First-principles data

removal of one neutral hydrogen atom from gaseous ScHCl2⁻ to leave ScCl2⁻
functional: ωB97M-V//ωB97X-D3(BJ)
remark: not checked against measurements
dissociation energy D_0: 2.98 eV

reaction Ir(cyclo[CCH2CH2CHCHCH2CH2CH])* → Ir* + cyclo[CCH2CH2CHCHCH2CH2CH]* on Ir(111) precovered with 3.9 C per nm², supercell area of 1.03 nm²
functional: rev-vdW-DF2
remark: the layer rearranges into a higher form than its reference, and a lower one may exist; the search may have missed a lower arrangement of the layer; a lower path may have been missed; DFT didn't follow the whole path
stretched Ir-C bond length in the TS geometry (bond breaking): 2.49 Å
magnitude of the TS imaginary frequency with the slab atoms held fixed: 185 cm⁻¹
net Bader charge of the adsorbate at the transition state: -0.01 e
ZPE difference between transition state and initial state: -0.12 eV

Si–O scission in SiO2 by F⁻(aq) with NH4⁺(aq) (cluster model: Si(OSiH3)F2-OSiH3), 3 extra explicit H2O, [preassociated etchant] = 1 M, associative mechanism
functional: ωB97M-V/C-PCM//B3LYP-D4
remark: this method missed its lab check
Gibbs free energy barrier at 25 °C (largest rise from the reactants or any preceding minimum): 59.1 kJ/mol
per-bond log10 TST rate (rate in s⁻¹) for 1 M preassociated etchant at T = 25 °C: 2.4

CH3-terminated amorphous SiO2 (4.1 Si-CH3 nm⁻²), O atom (bonded to C and Hf; one of 3 alike) of intact adsorbed Hf(OMe)4, adsorbate coverage of 0.69 per nm²
functional: r2SCAN ΔSCF on r2SCAN+rVV10 geometries
remark: not checked against measurements; one small patch, and a learned potential made the glass
O 1s core-level shift (CLS) from the O with bonded neighbors C and Hf in an isolated Hf(OMe)4 molecule: -0.40 eV
initial-state part of the O 1s shift (relative to O bonded to C and Hf in gaseous Hf(OMe)4): 0.48 eV
final-state (screening) part of the O 1s shift (relative to O bonded to C and Hf in gaseous Hf(OMe)4): -0.88 eV

amorphous InGaZnO4 (cooled at 270 K/ps), Zn atom (bonded to 5 O at 1.94 to 2.31 Å), defect-free, quenched sample 8
functional: r2SCAN with semicore states
remark: such values missed their lab check; a learned potential made the glass; the sign means little, as η is near 1
⁶⁷Zn quadrupole coupling C_Q (eQV_zz/h): 19.6 MHz

initially bare GaAs(110), after adsorbing 0.7 HF per nm², removal of one surface atom as GaF(g), 1.35 nm² cell
functional: RPBE//r2SCAN+rVV10
remark: not checked against measurements; an upper bound
ΔE_rem (minimum over sites found, any ligands supplied by the surface): 1.44 eV

gaseous acetaldehyde (MeCHO), O atom (bonded to C), molecule in isolation
functional: r2SCAN+rVV10
internuclear distance of the oxygen-carbon bond: 1.20 Å

reaction Mo(N(CH3)2)4(g) + 8 HCOOH(g) → Mo(s) + 16 CO(g) + 20 H2(g) + 2 N2(g)
functional: rev-vdW-DF2
remark: this method missed its lab check, putting depositions too far uphill
reaction energy from total electronic energies: 22.45 eV
Gibbs free energy change at 200 °C for gaseous reactants and products each at 1 bar: -1.13 eV
Gibbs free energy change at 300 °C for gaseous reactants and products each at 1 bar: -5.02 eV
Gibbs free energy change at 400 °C for gaseous reactants and products each at 1 bar: -8.94 eV